With HSE06, we obtain for NbMoRh2Al4 (P-4m2) a density of states within about 0.2 eV of the Fermi level of 0.460 states/eV per atom.
Calculations on cubic Ba2AlTaO6 (Fm-3m, No. 225) with r²SCAN yield an electron effective mass of 0.93 electron masses.
Calculations on monoclinic Sn3SeS2 (C2/m, No. 12) with HISS yield a volume of 25.1 Å³ per atom.
With SevenNet-0+D3(BJ) (machine-learned potential), we obtain for monoclinic InAl3Ga3P4Sb3 (Cm, No. 8) (-3% biaxial strain in the (001) plane) a volume of 23.3 Å³ per atom.
With HISS, we obtain for LiAt (F-43m) a calculated smallest direct gap of 4.393 eV.
With DD-RSH-CAM, we obtain for monoclinic ordered K0.4Na0.6H (C2/m, No. 12) a calculated band gap of 5.93 eV.
Calculations on ZrNb2CN2 (I4/mmm) with r²SCAN+D3(BJ)+SOC yield a density of states within about 0.2 eV of the Fermi level of 0.377 states/eV per atom.
With SG4, we obtain for SrIrZn2 (R3m) (-4.5% biaxial strain in the (0001) plane, other dimensions held) a density of states within about 0.2 eV of the Fermi level of 0.401 states/eV per atom, a mean Fermi velocity of 4.211 10⁵ m/s, an energy relative to the unstrained cell of 70.51 meV/atom and a mean in-plane stress, positive in tension of -11.78 GPa.
Calculations on rhombohedral GaSb3Se4Te2 (R3m, No. 160) (+1.6% biaxial strain in the (0001) plane) with BEEF-vdW yield a volume of 30.1 Å³ per atom.
With rVV10, we obtain for W4S3Se5 (P3m1) (-1.2% biaxial strain in the (0001) plane) (remark: without LO-TO splitting) a highest zone-center phonon of 399 cm⁻¹.
Calculations on monoclinic ZnAl2SnN4 (Pm, No. 6) with r²SCANh yield a calculated band gap of 2.02 eV.
With r²SCAN, we obtain for rhombohedral ordered In0.5Al0.5N (R3m, No. 160) a volume of 12.9 Å³ per atom.
With r²SCAN+rVV10, we obtain for cubic CuIrGa2 (Fm-3m, No. 225) (on the lattice of LiIrGa2) a density of states within about 0.2 eV of the Fermi level of 0.376 states/eV per atom and a mean Fermi velocity of 8.409 10⁵ m/s.
Calculations on tetragonal ZrTiTa2Nb4Ge4 (I4mm, No. 107) with r²SCAN+rVV10 yield a density of states within about 0.4 eV of the Fermi level of 0.422 states/eV per atom and an energy of mixing from TiTaNb2Ge2 and ZrTaNb2Ge2 in the P4mm structure of 6.106 meV/atom.
With r²SCAN, we obtain for rhombohedral Ti3Mo2 (R-3m, No. 166) (remark: without LO-TO splitting) a highest zone-center phonon of 250 cm⁻¹.
Calculations on rhombohedral NaScPb2O6 (R3, No. 146) with PBEsol (remark: doubtful) yield a static dielectric constant of 16.2.